Simulation summary

r²SCAN+rVV10 predicts that a surface Co atom (bonded to 9 Co, and to Si of the adsorbate; 0.1 Å above the adsorbate-free surface's top heavy atom; one of 2 alike) beside reacted SiHMe3 (split into C3H9Si (on Co) and H (on Co)) on clean Co(0001) (adsorbate coverage of 1.19 per nm²) (remark: other products may be lower) has a minimum bond distance r$_{min}$(Co–Co) of 2.43 Å, a longest Co–Co bond length of 2.50 Å and a surface–adsorbate Co–Si bond length of 2.73 Å.